DFT results

Sb substituting for Si at the (114)[1-10] symmetric tilt grain boundary in C11b WSi2, one solute atom per 0.82 nm² by RPBE (remark: not checked against measurements) -> impurity segregation energy at the most favourable site with respect to a substitutional lattice site in bulk WSi2 (negative = exothermic) -0.94 eV
Cu replacing W at the coincidence heterointerface of the tetragonal polymorph of WSi2, (110) face, and the Ti-terminated (111) face of TiN, solute occupying the most open W site, one per 0.71 nm², surface cells matched 4:9, rotated by 0.2°, TiN strained 1.2% and 0.4% by r²SCAN (remark: not checked against measurements; an idealized interface, with no sites tried inside the TiN) -> energy of the segregated solute minus that of the solute on a substitutional site in bulk WSi2 -2.44 eV